Simulation summary

r2SCAN gives Li5Co3O8 in R-3m a density of 4.49 g/cm³, an energy above competing phases of 7 meV/atom, a cohesive energy of 4.54 eV/atom and a states at Fermi level of 0.28 per eV per atom.